DFT results

Ti3InN (Pm-3m)
functional: r2SCAN meta-GGA
degree of current spin polarization (negative when minority-spin dominated): 0.0 %
minimum directional plasma frequency: 1.02 eV
highest Drude plasma frequency along any direction: 1.02 eV
product of bulk resistivity and electron mean free path: 67.0 10⁻¹⁶ Ω m²
best-axis ρλ product: 67.0 10⁻¹⁶ Ω m²
resistivity scaling figure of merit ρ_0 × λ (worst axis): 67.0 10⁻¹⁶ Ω m²

Na5Si(PO4)3 (R32)
functional: r2SCAN meta-GGA
remark: without LO-TO splitting
highest Γ-point phonon frequency: 1175 cm-1